Rh2Cu3 [R-3m] by PBEsol => bulk modulus 210 GPa
CFe2SnW [No. 123] by HSE06 => bulk modulus 156 GPa